When the (0001) facet of Cu3Ge (space group P6_3/mmc, #194) (12.5 Å slab) is calculated with HSE12s, the calculated band gap is 0.0 eV.
We ran r²SCAN-L on the (110) facet of AlNiPtMg (space group F-43m, #216) (12.8 Å slab) and found that its calculated band gap is 0.0 eV.
We ran SOGGA on Sc-site Hf (site 1 of 2) in TiSc2O5 (space group Cmc2_1, #36) (substituted fraction x = 1/12) and found that its net spin moment of the cell is 1.002 μB and its largest spin moment on one atom is 0.445 μB.
When a substitutional vanadium atom in bcc Fe (space group Im-3m, #229) (substituted fraction x = 1/32) is calculated with r2SCAN (remark: doubtful), the lattice constant a is 2.865 Å, the mean distance from the doped site to its 8 nearest neighbours is 2.494 Å and the change in volume per atom is -0.198 %.
When a neutral As-on-Ga antisite (site 3 of 4) in ordered GaP0.875As0.125 (space group R3, #146) (32-atom cell, μ_i = μ_i(pure element)) is calculated with r²SCAN+SOC (remark: doubtful: it includes the strain energy of another functional's geometry), the defect formation energy is 1.6 eV.
When a neutral Si vacancy (next to 4 Si, 2 Ta and 2 V) in VTa2TiSi8 (space group C2, #5) (36-atom cell, μ_i = μ_i(pure element)) is calculated with r²SCAN+rVV10 (remark: doubtful: it includes the strain energy of another functional's geometry), the defect formation energy is 0.0 eV.
We ran r²SCAN+rVV10 on Ni4Pt3Co2 (space group C2/m, #12) and found that its calculated band gap is 0.0 eV.
We ran r2SCAN on AlBaP2O8 (space group P-3m1, #164) and found that its density of states within about 0.4 eV of the Fermi level is 0.500 states/eV per atom.
When a neutral Hf vacancy (site 1 of 4) in Hf7C3 (space group R-3m, #166) (30-site supercell, μ_Hf at the Hf-rich limit) is calculated with HSE06 (remark: doubtful: it includes the strain energy of another functional's geometry), the defect formation energy is 3.2 eV.
When Zn4Cd2S2TeSe3 (space group Cm, #8) is calculated with PET-MAD-S 1.6 (machine-learned potential), the shear modulus (Hill average) is 24.09 GPa, the Young's modulus (Hill average) is 63.33 GPa, the highest zone-centre vibration of the computed cell is 308.4 cm⁻¹, the energy of mixing from CdZn2STe2 and CdZn2SSe2 in the P3m1 structure is 4.779 meV/atom, the Poisson's ratio (Hill average) is 0.314 and the longitudinal speed of sound in a polycrystal is 4.148 km/s.
We ran PBEsol on Al-site Li (site 2 of 3) in Al5Mo (space group P6_322, #182) (2.5% Li substitution) and found that its density of states within about 0.4 eV of the Fermi level is 0.239 states/eV per atom.
When a neutral Al-on-Cu antisite in Al9Cu2Ir (space group P4/mmm, #123) (48-atom cell, μ_i = μ_i(pure element)) is calculated with PBEsol, the defect formation energy is 0.2 eV.
When a nanosheet of Al2Mg2S2Se3 (space group P-3m1, #164) (1L) is calculated with HSE06+D3, the calculated smallest direct gap is 2.578 eV.
When Al6Rh2CoRu3 (space group Cmmm, #65) is calculated with r2SCAN, the bulk modulus is 213 GPa.
We ran PET-MAD-S 1.6 (machine-learned potential) on Al3PAsSb (space group C222, #21) and found that its energy of formation is -0.5 eV per atom.
We ran LDA on the (001) facet of AlGa2 (space group P4/mmm, #123) (6.1 Å slab) and found that its density of states within about 0.2 eV of the Fermi level is 0.437 states/eV per atom.
When BaAuGa2 (space group Cmcm) is calculated with PBEsol, the elastic Debye temperature is 189.1 K.
When a neutral Pd vacancy in MgRhPdGa (space group F-43m) (32-atom cell, from the pure elements) is calculated with OFR2, the defect formation energy is 1.3 eV.
When the (110) facet of AlCoMn2 (space group P4mm, #99) (8.0 Å slab) is calculated with HSE06, the work function is 4.4 eV.
We ran GAM on the (100) surface of Ni4ZnAl (space group C2/m) (7.6 Å film) and found that its calculated band gap is 0.0 eV.
When Ti2HfScSb2 (space group I4mm, #107) is calculated with PBEsol, the bulk modulus is 115 GPa.
When Sn3Si5Ge8 (space group R3m) is calculated with BEEF-vdW, the density of states within about 0.4 eV of the Fermi level is 0.062 states/eV per atom.
When Ca-site Ag in ilmenite-type SnCaO3 (substituted fraction x = 1/8) is calculated with optB88-vdW, the net spin moment of the cell is 1 μB and the largest spin moment on one atom is 0.359 μB.
When a neutral Se vacancy (site 2 of 4) in SnPbMg2Se4 (space group Pmm2, #25) (32-atom simulation cell) is calculated with HSE06, the mean outward shift of the defect site's first shell of neighbours is -0.052 Å and the largest shift of a host atom is 0.398 Å.